Calculated properties

With RPBE//rev-vdW-DF2, we obtain for Ir(CH₂CHCH)(CO)₃* → Ir(CO)₃* + CH₂CHCH* over the Si-terminated (011) facet of IrSi (b < a < c) (remark: a lower path, on which other bonds change too, may exist) an activation barrier relative to the adsorbed reactant of 0.92 eV.

Calculations on rutile TiO₂ ((101) film at +2% biaxial strain, space group P1, the ideal rutile cell's axes) with LDA (remark: not checked against measurements; its symmetry isn't settled) yield a lattice parameter along the a axis of 4.600 Å, a length of lattice vector b of 4.643 Å, a cell parameter along the c axis of 2.907 Å, a V_f.u. of 31.02 Å3 and a largest cell-angle deviation Δθ_max from 90° of 1.7 °.

Calculations on the gas-phase reaction Mo(cyclo[CH2CHCHCHCHCHCH])(CO)2 + HOSiH2OSiH2OH → MoH(cyclo[CH2CHCHCHCHCHCH])(OSiH2OSiH2OH)(CO)2 (second reactant: a molecular model of a pair of neighbouring silanols; surface modeled: silica) with transition-state theory with Eckart tunneling on r²SCAN-D4//ωB97X-D3(BJ) (remark: not checked against measurements; a proton relay through the neighboring OH wasn't searched, and can be far lower; overstated, as the saddle lies below the reactants) yield a log10 of the bimolecular rate constant in cm³/(molecule·s) at 100 °C (high-pressure limit) of -13.2, a log10 of the bimolecular rate constant in cm³/(molecule·s) at 200 °C (high-pressure limit) of -13.9, a log10 of the bimolecular rate constant in cm³/(molecule·s) at 300 °C (high-pressure limit) of -14.4 and a log10 of the bimolecular rate constant in cm³/(molecule·s) at 400 °C (high-pressure limit) of -14.8.

With r²SCAN, we obtain for LaIrP (I41md) (r2SCAN structure) a mean Fermi velocity v_F of 4.03 ×10⁵ m/s.

With PBE0-D3(BJ) on r²SCAN+rVV10 geometries, we obtain for one NO molecule in amorphous Si₄₆N₃₂C₂₆H₂₈ (SiCN:H, [H] = 21 at.%) (at the bottleneck in one periodic cell, closest contact 1.93 Å between O of the gas and H of the glass, opening centred 1.83 Å from the nearest atom of the undisturbed structure) (remark: not checked against measurements; the glass is a bond-switching model; the search can miss sites where the gas takes an electron or reacts; for the intact gas, which may also react with the glass; the gas reacts beyond the saddle) an energy barrier for permeation from the gas phase to the highest saddle point on the most favourable path through the glass of 1.01 eV and a diffusion barrier (highest point on the lowest-barrier path through the glass, relative to the lowest-energy site) of 1.32 eV.

With ωB97M(2) with measured sublimation enthalpies, we obtain for the reaction Ir(acac)(CO)2(g) + 3 HCOOH(g) → Ir(s) + 10 CO(g) + 13/2 H2(g) (acac: acetylacetonate) (remark: the same calculation in ωB97M-V missed its lab check) a reaction enthalpy at 298 K of 7.97 eV.

Calculations on the reaction [C2H3O2]* + HfCp2Me2 → Me* + [C2H3O2]Hf(C5H5)2Me (HfCp2Me2 = bis(cyclopentadienyl)dimethylhafnium) at a full inhibitor layer of acetic acid (bound by AcOH + NH2* → C2H3O2* + NH3; 4.3 per nm²) on a-Si₃N₄ with 4.3 NH₂/nm² and 4.3 NH/nm² (1.16 nm² supercell, gas pressure 10 Pa) with transition-state theory on optB88-vdW//r²SCAN+rVV10 (remark: not checked against measurements; from a constrained structure, not a true saddle; its edge-sharing tetrahedra may be unusually reactive; one patch of a glass that a learned potential made; other bonds change too; the slab has a lower form; the true top may be higher; with estimated vibrations) yield a log10 of the rate constant from the adsorbed state in s⁻¹ at 250 °C of -13.1.

Calculations on nitrogen trapped by the nickel vacancy in NiAl (Pm-3m) (N coordination: 1 Ni + 4 Al) with r²SCAN yield a net Bader charge of nitrogen of -2.23 e and a N Bader volume of 13.5 Å3.